[HSE06+D3(BJ)] HfZrTi2Se2Te6 in Pm, 1 + 1 superlattice (remark: doubtful: it includes the strain energy of another functional's geometry): energy of formation = -1.0 eV/atom
[WC] Ti2FeIr in Fm-3m: energy of formation = -0.7 eV/atom
[r2SCAN] ZnAsP in R3m (remark: doubtful: it includes the strain energy of another functional's geometry): energy of formation = 0.2 eV/atom
[PBEsol] CuRhTi in Cmcm, No. 63: energy of formation = -0.5 eV/atom
[HSE06] Ta6RhSb in Pm-3, 1 + 1 superlattice (remark: doubtful: it includes the strain energy of another functional's geometry): energy of formation = -0.2 eV/atom
[PBEsol] Cs4Cd4P2BiSb in P4mm, 1 + 1 superlattice: energy of formation = -0.3 eV/atom
[SOGGA] orthorhombic palladium monosilicide: energy of formation = -0.7 eV/atom; vs expt.: formation enthalpy = -57.8 kJ/mol
[PBEsol] MgPb2SnSe4 in C2/m: energy of formation = -0.7 eV/atom